Simulation summary

LiOsO3 (lithium osmate) in R-3c, no. 167, (11-20) face, 5.1-Å-thick slab | r²SCAN+rVV10 | work function φ: 5.1 eV
phenacite-type germanium nitride, neutral native N interstitial, 28-atom simulation cell | DFT-PBEsol | net spin magnetization integrated over the cell: 1 Bohr magnetons | largest on-site spin moment: 0.170 Bohr magnetons
Pt4O4SeS3 in P3m1 | rVV10 | incompressibility: 81 GPa
Bi2O2S (bismuth oxysulfide) in I4/mmm, no. 139, (101) face, 10.9-Å-thick slab | HSE06+D3(BJ) | ionization energy: 5.2 eV
CdH2(111) surface in Fm-3m, no. 225, 8.8-Å-thick slab | PET-OMat-S (machine-learned potential) | surface energy: 0.1 J m⁻²
Cd2MgS3 in I-4m2, no. 119, Sb dopant on a S site (next to 4 Cd), site fraction 1/15 | PBEsol0 | theoretical energy gap between occupied and unoccupied states: 1.409 eV | net spin magnetization integrated over the cell: 1 Bohr magnetons | largest on-site spin moment: 0.268 Bohr magnetons
SnF2 (stannous fluoride) in P4_12_12, no. 92, (001) face, 8.5-Å-thick slab | DFT-PBE | surface energy: 0.0 J m⁻²
Ti2GeNi3 in C2, no. 5 | DFT-PBEsol | lattice constant a: 4.354 Å | length of lattice vector b: 8.239 Å | lattice parameter c: 5.425 Å | volumetric mass density: 7.597 g/cm3 | average nearest-neighbor distance ⟨dNN⟩: 2.444 Å | mean nearest-neighbour (NN) distance of nickel for a coordination number of 10: 2.581 Å
ZnCdMg2O4(11-20) surface in R3m, no. 160, 7.8-Å-thick slab | DFT-PBE | average nearest-neighbor distance ⟨dNN⟩: 1.983 Å | film thickness t from the outermost nuclear positions: 8.374 Å | min. internuclear distance: 1.791 Å
Fe4SeS3, sheet | MACE-MPA-0 (machine-learned potential) (remark: doubtful: the cell and its end members may not have kept one structure) | ΔE_mix vs. isostructural 2D FeS and 2D FeSe: 4.514 meV per atom
As2Se3 (arsenic triselenide) in C2/m, no. 12, nanosheet, 4L | SCAN | ionization energy: 5.3 eV
2H-SiC in P63mc, (11-20) surface, 4.6 Å film, hydrogen-capped | DFT-PBEsol | electron affinity χ: 1.9 eV
3R-CaSi2 in R-3m, (10-11) surface, 12.9 Å film | revPBE | DOS within ~0.2 eV of EF: 0.426 states/eV per atom
Cd2CaC3N6(010) surface in C2/m, no. 12, 10.7-Å-thick slab | SCAN | electron affinity χ: 2.7 eV
NiTh(100) surface in Pnma, no. 62, 13.9-Å-thick slab | DFT-r2SCAN | DOS within ~0.2 eV of EF: 0.876 states/eV per atom
MoWTa in Cmmm, no. 65 | EAM (force field) | ΔH_mix relative to W2Mo (Fmmm) and Ta2Mo (Fmmm): -1.874 meV per atom
Ti2CaSrO6 in I-42m, no. 121, neutral Ca vacancy defect, 40-atom simulation cell | DFT-r2SCAN | largest on-site spin moment: 0.115 Bohr magnetons
Pt2Mo(001) surface in Immm, no. 71, 8.4-Å-thick slab | DFT-PBE | average nearest-neighbor distance ⟨dNN⟩: 2.718 Å | film thickness t from the outermost nuclear positions: 6.789 Å | min. internuclear distance: 2.695 Å
trigonal tellurium(10-11) surface, 9.5-Å-thick slab | DFT-r2SCAN | electron affinity χ: 4.5 eV; vs measured: Te (hexagonal, P3121): electron affinity = 4.44 eV
MgFeF4 in Cmmm | DFT-r2SCAN | lowest q = 0 optical phonon frequency ν_opt (minus sign if imaginary): 67.08 cm⁻¹
VInC2(11-20) surface in R3m, no. 160, 6.8-Å-thick slab | HSEsol | theoretical minimum direct energy gap: 1.075 eV
InAl4P3As2 in Cm | DFT-PBE | lowest q = 0 optical phonon frequency ν_opt (minus sign if imaginary): 59.02 cm⁻¹
Ta4ZrC5(100) surface in C2/m, no. 12, 18.3-Å-thick slab | DFT-r2SCAN (remark: doubtful: it includes the strain energy of another functional's geometry) | surface energy: 3.7 J m⁻²
Pt2HgSe3 in P-3m1, neutral Hg vacancy, 36-atom cell, from the pure elements | DFT (LDA) | formation energy: 1.1 eV